Calculated properties

Formula; System; Theory; Remark; net GPC (Ru, 200 °C) [atoms/nm²]
Ru(0001) substrate under thermal ALD of Ru (Ru(chd)(CO)3 dose, then O2, then CH3OH); doses: 10 Pa for 2 s then 100 Pa for 10 s then 100 Pa for 10 s, with 5 s purges, chd: 1,3-cyclohexadiene; a mean-field microkinetic model on RPBE//rev-vdW-DF2 (worse than guessing on published processes); "this model missed its lab check; the model has no sink for the precursor's carbon, so any that stays limits growth; unlimited, CVD-like growth from an endless supply of gas"; 160